| Formula | Case | Functional | Remark | Shortest Cl-Si distance from the solute [Å] | Shortest Cl-Mo distance from the solute [Å] | Shortest Cl-O distance from the solute [Å] | net Bader charge of the Cl solute [e] | Voronoi volume of the Cl solute [Å³] |
|---|---|---|---|---|---|---|---|---|
| Mo-site Cl substitution at the coincidence interface joining tetragonal MoSi$_{2}$(110) to O-terminated α-quartz-type SiO$_{2}$(0001) | minimum-energy site, areal solute density 1/1.59 nm⁻², commensurate 9:7 surface cells, θ = 19°, ε(SiO$_{2}$) = 4.4%, 4% | r²SCAN | an idealized interface, with no sites tried inside the SiO2; the partner has distorted; a lower, rearranged form isn't counted | 2.20 | 2.76 | 2.78 | -0.74 | 22.3 |